Simulation summary

Al(EtCp)I adsorbed on Al/Ir-terminated IrAl(110) | rev-vdW-DF2 (remark: this method missed its lab check; some starts fell apart, so it may be short-lived) | formation energy relative to Al(s), CH₄(g), HI(g) and H₂(g): 2.64 eV
surface-bound Ru(CO)₃ on aluminum-terminated RuAl(100) | r²SCAN+rVV10//rev-vdW-DF2 (remark: the same calculation in rev-vdW-DF2 missed its lab check) | formation energy relative to Ru(s), CH₄(g), H₂O(g) and H₂(g): 4.14 eV
the gas-phase reaction Se(iBu)Cl → SeCl + iBu | a collision-limit estimate on CCSD(T)//PBE0-D3(BJ) (remark: not checked against measurements) | log10 of the upper limit to the high-pressure-limit rate constant (s⁻¹) at 200 °C: -10.3 | log10 of the upper limit to the high-pressure-limit rate constant (s⁻¹) at 300 °C: -5.2 | log10 of the upper limit to the high-pressure-limit rate constant (s⁻¹) at 400 °C: -1.6
gas-phase dissociative ionization e⁻ + Fe(allyl)2 → Fe(allyl)⁺ + allyl + 2 e⁻ | ωB97M-V//ωB97X-D3(BJ) (remark: not checked against measurements; a ground state's spin is unsure; spin-contaminated) | thermodynamic threshold (T = 0 K): 9.62 eV
pristine iridium (111) substrate, C atom (bonded to 3 H and C; C-C 1.50 Å) of intact adsorbed acetylacetone (enol), adsorbate coverage of 0.98 per nm² | RPBE ΔSCF on r²SCAN+rVV10 geometries (remark: its lab check passed, but had no case like this) | BE(C 1s) relative to the Fermi edge with single-line experimental calibration: 284.39 eV
AlH(CH3)Cl adsorbed on Al/Sc-terminated Al3Sc(111) | r²SCAN+rVV10//rev-vdW-DF2 (remark: the same calculation in rev-vdW-DF2 missed its lab check; some starts fell apart, so it may be short-lived) | adsorbate binding energy (negative = attractive): -1.87 eV | formation energy relative to Al(s), CH₄(g), HCl(g) and H₂(g): -1.82 eV
aqueous-phase reaction in which H₂O₂ oxidizes the Si-H bond of a Si(GeH₃)(SiH₃)(OH)-H cluster used to model SiGe, 3 further explicit waters, etchant at 1 mol/L, a second alternative to the lowest path found, one-step oxidation | PBE0-D3(BJ)/SMD//B3LYP-D4 (remark: this method missed its lab check) | ΔG‡(25 °C, largest rise from reactants or any earlier minimum): 126.0 kJ/mol
dissociation of adsorbed MoF₄ into MoF₃* and F* on Si-terminated Mo₃Si(110) | RPBE//rev-vdW-DF2 (remark: this method puts whole depositions too far uphill; a bond is so stretched that an adsorbate may be little more than its pieces) | ΔrE for separately adsorbed species: -0.55 eV
reaction Ru(CH3C(CH2)C(CH2)CH2)* → Ru* + CH3C(CH2)C(CH2)CH2* on Ru/Si-terminated CsCl-type RuSi(110) | r²SCAN+rVV10//rev-vdW-DF2 (remark: the same calculation in rev-vdW-DF2 missed its lab check; a much lower path may exist; DFT didn't follow the whole path) | activation barrier relative to the adsorbed reactant: 3.13 eV
clean (110) surface of molybdenum, reaction iPrOH → OiPr* + H* (by O-H scission; iPrOH = isopropanol), slab cell with a surface area of 1.12 nm² | rev-vdW-DF2//r²SCAN+rVV10 (remark: r2SCAN+rVV10 missed its lab check on barriers) | transition-state energy relative to the adsorbed state: 0.28 eV | transition-state level, with the zero of energy at the separated reactants: -0.75 eV
monoclinic P21/c phase of ZrO₂ with 3.12 cat.% Ge and an uncompensated O-vacancy site fraction of 3.12%, fully relaxed, single Zr₃₁GeO₆₂ SQS | r²SCAN+rVV10 | average Born effective charge of Ge: 1.48 e | average Born effective charge of Zr: 5.29 e | average Born effective charge of O: -2.67 e
the aqueous cleavage of the Si-N bond of Si(CH2SiH3)(OH)2-NHSiH3 (a cluster model of SiCN) by F⁻, 3 further explicit waters, etchant at 1 mol/L, associative path | ωB97M-V/SMD//B3LYP-D4 (remark: this method missed its lab check) | relative electronic energy of the product complex (separated reactants set to zero): -67.8 kJ/mol
gas-phase ion-pair formation e⁻ + GaCl3(SMe2) → GaCl2(SMe2)⁺ + Cl⁻ + e⁻ | B2GP-PLYP-D3(BJ)//ωB97X-D3(BJ) (remark: not checked against measurements) | thermodynamic threshold (T = 0 K): 7.32 eV
AuIn₂ (Fm3̄m, cubic) | DFT-PBEsol (remark: not checked against measurements) | areal ballistic conductance for transport normal to the (001) plane: 0.659 ×10¹⁵ S/m² | areal ballistic conductance for transport normal to the (110) plane: 0.668 ×10¹⁵ S/m² | areal ballistic conductance for transport normal to the (111) plane: 0.691 ×10¹⁵ S/m² | orientation-averaged ballistic conductance per unit area: 0.673 ×10¹⁵ S/m²
amorphous gallium zinc oxide with an atomic Ga:Zn ratio of 1:1, O atom (bonded to 1 Ga and 3 Zn at 1.89 to 2.13 Å), non-defective cell, melt-quench realization 1 | LAK on r²SCAN geometries (remark: such values missed their lab check; a learned potential made the glass) | ¹⁷O QCC (C_Q): -2.30 MHz
SF4 adsorbed on bare α-Al2O3(0001), coverage 0.73 per nm², intact | r²SCAN+rVV10 (remark: partly dissociated, with a bond stretched by over 18%; at best metastable, as a reacted form is lower in r2SCAN+rVV10) | deformation energy of the surface: 0.89 eV | adsorbate distortion energy: 1.38 eV | interaction energy between the distorted adsorbate and distorted surface: -4.25 eV | nonlocal dispersion contribution to the adsorption energy: -0.31 eV | ΔZPVE upon adsorption: 0.03 eV | highest harmonic wavenumber of the adsorbate: 862 cm^-1
polar orthorhombic HfO₂ (space group 29) with cation-site Nd at 6.25% and compensating O vacancies on 1.56% of the O sublattice, biaxially strained (0%) (111) film, one Hf₃₀Nd₂O₆₃ special quasi-random supercell, monodomain state, direction 1 the long axis and direction 3 the polar axis, with P measured from fluorite | DFT (LDA) (remark: not checked against measurements) | elastic stiffness C44: 90 GPa | elastic stiffness C55: 88 GPa | elastic stiffness C66: 124 GPa
InGaZnO₄ quenched into the amorphous state at 3 K ps⁻¹, Ga atom (neighbours O at 1.84, 1.89 and 1.89 Å; nearest metal Zn at 2.95 Å; 1.84 Å from the defect) with the most spin in its sphere at an O vacancy (charge +1; the missing O was bonded to 1 Ga and 2 Zn; nearest metals Ga at 1.8 Å, Zn at 2.1 Å, Zn at 2.1 Å, Zn at 3.2 Å and Zn at 3.5 Å) | LAK on r²SCAN geometries (remark: not checked against measurements; a learned potential made the glass; the isotropic part lacks core polarization; this form is never the stable one in HSE06) | isotropic hyperfine parameter for ⁶⁹Ga: 2335 MHz | ⁶⁹Ga hyperfine tensor eigenvalue closest to zero: 2257 MHz | ⁶⁹Ga hyperfine coupling Ayy (intermediate-magnitude principal value): 2257 MHz | largest-magnitude principal component of the gallium-69 hyperfine interaction: 2491 MHz
amorphous 1:2:1 indium-gallium-zinc oxide, O atom (bonded to 1 In, 1 Ga and 1 Zn; 3.23 Å from the defect) at interstitial H (charge -1; as a hydroxyl; nearest metals Ga at 2.5 Å, Ga at 2.6 Å, Ga at 2.9 Å, Ga at 3.0 Å and Zn at 3.2 Å) | LAK on r²SCAN geometries (remark: such values missed their lab check; a learned potential made the glass; metals trap two of the electrons, and in HSE06 such forms are almost never as stable as charge +1) | ¹⁷O QCC (C_Q): 4.28 MHz
tBuNH2 adsorbed on Ru(0001), with a full layer of H in fcc hollows, molecular adsorption, coverage 0.99 nm⁻² | r²SCAN+rVV10 | net Bader charge of the adsorbate: 0.12 e | change in surface work function due to the adsorbate: -1.03 eV
gas-phase dissociative ionization e⁻ + Ti(allyl)Cl3 → TiCl3⁺ + allyl + 2 e⁻ | ωB97M-V//ωB97X-D3(BJ) (remark: not checked against measurements) | thermodynamic threshold (T = 0 K): 10.81 eV
clean (0001) surface of cobalt, reaction MoO2Cl2 → MoO2Cl* + Cl* at a full inhibitor layer of (dimethylamino)trimethylsilane (bound by SiMe3(NMe2) → SiC5H14N* + ½ H2; 2.0 per nm²), slab cell with a surface area of 1.47 nm² | optB88-vdW//r²SCAN+rVV10 (remark: not checked against measurements) | reaction energy to the adsorbed products, relative to the separated reactants: -2.80 eV
an isolated pair of neutral Al and Re atoms, lowest electronic state found | scalar-relativistic r²SCAN | energy of the HOMO with the atoms 0.6 Å apart: -4.82 eV | energy of the HOMO with the atoms 0.7 Å apart: -4.62 eV | energy of the HOMO with the atoms 0.8 Å apart: -4.39 eV | energy of the HOMO with the atoms 0.9 Å apart: -4.55 eV | energy of the HOMO with the atoms 1 Å apart: -4.30 eV | energy of the HOMO with the atoms 1.1 Å apart: -3.62 eV
clean W(110) vs. a-Si₃N₄, σ(NH₂) = 4.3 nm⁻², σ(NH) = 4.3 nm⁻², initial uptake of Mo(CO)6 after the inhibitor hexafluoroacetylacetone (enol) (100 Pa; a full layer wherever it stays), precursor partial pressure 10 Pa | transition-state theory on optB88-vdW//r²SCAN+rVV10 (no better than guessing on published processes) (remark: r2SCAN+rVV10 missed its lab check on sticking probabilities; first steps on ideal surfaces, not a film's selectivity; one patch of a glass that a learned potential made; the limits are for a further step that takes 1 s or no time; the slab has a lower form; this approach missed its lab check on selectivity; uptake on W(110) is rough) | lower limit of log10 of the uptake-rate ratio W(110)/Si₃N₄ at 150 °C: 7.2 | lower limit of log10 of the uptake-rate ratio W(110)/Si₃N₄ at 250 °C: 5.4 | lower limit of log10 of the uptake-rate ratio W(110)/Si₃N₄ at 350 °C: 4.3 | upper limit of log10(R_W(110)/R_Si₃N₄) for uptake at 150 °C: 9.6 | upper limit of log10(R_W(110)/R_Si₃N₄) for uptake at 250 °C: 7.4 | upper limit of log10(R_W(110)/R_Si₃N₄) for uptake at 350 °C: 5.9